Compound	System	Method	Maximum Hirshfeld net spin (α − β) at any one chlorine centre	Hirshfeld spin population on the formato ligand
gaseous TiCl3(O2CH)⁻	doublet, anion of: trichloro(formato)titanium	ωB97X-D3(BJ)	0.03	0.03